DFT results

Calculations on KCuH2O2 (Pm, No. 6) with PBE+D3(BJ) yield a conduction-band effective mass of 0.62 m₀.
With mBJ, we obtain for CdIn2Se4 (P-42m) (+1% biaxial strain in the (001) plane) (remark: doubtful) an orientationally averaged effective hole mass (harmonic average) of 0.576 m₀.
With rVV10, we obtain for ZnIn2P2Cl2 (R3m, No. 160) an E_f of -0.42 eV per atom.
With PET-OMat-S (machine-learned potential), we obtain for FeMn2Sn (Fm-3m, No. 225) (remark: without LO-TO splitting) a maximum zone-center phonon frequency (no LO-TO splitting) of 254 cm-1.